{"formula": "orthorhombic PbSnO2", "sg": "Cmc21, orthorhombic", "case": "at 3 GPa", "xc": "rVV10", "remark": "doubtful: the k-points may have missed a band edge, or a crossing of bands", "average electron effective mass [m0]": 0.24}
{"formula": "Nb2WTiO8", "sg": "Pm", "xc": "r2SCAN+rVV10", "density of states N(E) averaged over approximately E_F ± 0.4 eV [states/eV per atom]": 0.446}
{"formula": "AlScInN3", "sg": "Imm2", "xc": "DFT-PBE", "average electron effective mass [m0]": 0.53}
{"formula": "orthorhombic TaW7", "sg": "Cmmm, orthorhombic", "xc": "DFT-PBEsol", "density of states N(E) averaged over approximately E_F ± 0.2 eV [states/eV per atom]": 0.402, "isotropic shear modulus μ (Hill approximation) [GPa]": 143.1, "isotropic Young's modulus in the Voigt–Reuss–Hill (VRH) scheme [GPa]": 371.7, "Voigt-Reuss-Hill Poisson ratio ν_VRH": 0.299, "longitudinal acoustic velocity (polycrystalline average) [km/s]": 5.098, "shear sound speed (polycrystalline) [km/s]": 2.731}
{"formula": "cubic titanium(II) chloride (TiCl2)", "sg": "Fm-3m, cubic", "xc": "DFT (LDA)", "theoretical E_gap [eV]": 0.54}
{"formula": "CaCuO2", "sg": "P4/mmm", "case": "-4.5% biaxial strain in the (100) plane", "xc": "DFT-PBEsol", "unit-cell parameter c [angstrom]": 3.012, "density ρ [g cm⁻³]": 5.201, "avg. NN distance r_NN [angstrom]": 1.997, "shortest Ca nearest-neighbour distance [angstrom]": 2.367, "longest Ca bond length in the first coordination shell [angstrom]": 2.478, "lattice strain perpendicular to the (100) planes [%]": 2.957, "expt.": "unstrained CaCuO2 (tetragonal, P4/mmm): a = 3.85, c = 3.16 Å"}
{"formula": "monoclinic ZrPtPd2Ge2", "sg": "P2/m, monoclinic", "xc": "DFT-PBE", "density of states N(E) averaged over approximately E_F ± 0.4 eV [states/eV per atom]": 0.594}
{"formula": "Ba2OsAlO6", "sg": "Fm-3m", "xc": "DFT (r2SCAN)", "remark": "not the ground state", "Voigt-Reuss-Hill Poisson ratio ν_VRH": 0.264, "longitudinal acoustic velocity (polycrystalline average) [km/s]": 6.325, "shear sound speed (polycrystalline) [km/s]": 3.581, "Debye temperature (elastic) [K]": 512.4}
{"formula": "Hg6PAs", "sg": "P-6m2", "case": "at 1 GPa", "xc": "PBE+D3(BJ)", "volume [Å3/atom]": 21.8}
{"formula": "tetragonal HfZr2N3", "sg": "I4/mmm, tetragonal", "case": "-0.8% uniaxial strain along [001]", "xc": "DFT-PBEsol", "volume [Å3/atom]": 11.6}
{"formula": "CoAgAl2", "sg": "P4/mmm", "case": "on the lattice of CoCuAl2", "xc": "DFT (LDA)", "density of states N(E) averaged over approximately E_F ± 0.2 eV [states/eV per atom]": 0.510, "mean Fermi velocity ⟨v_F⟩ [10⁵ m/s]": 4.771, "spin polarization near the Fermi level [%]": -11.03, "highest spin magnetic moment among all atomic sites [μB]": 0.200}
{"formula": "monoclinic Sr3Ir2S7", "sg": "C2/m, monoclinic", "xc": "optB88-vdW", "theoretical E_gap [eV]": 0.00}